Simulation summary

Compound; Symmetry; Functional; Result
monoclinic K2La2SnS6; C2/m; r2SCAN+rVV10; formation energy -1.67 eV/atom
Nb6IrGa; Pm-3; r2SCAN; "interband ε2 (0.5 eV) 116; interband ε2 (0.75 eV) 54; interband ε2 (1 eV) 55; interband ε2 (1.25 eV) 66; interband ε2 (1.5 eV) 50; interband ε2 (2 eV) 33"
monoclinic TaIr; P21/m; r2SCAN; "mean Bader charge (Ta) 1.40 e; mean Bader charge (Ir) -1.40 e"
triclinic C15H18N2O5; P-1; r2SCAN+rVV10; "electrons per atom (filled shells, N 2p) 3.7; band centre from the valence band top (filled shells, N 2p) -4.94 eV"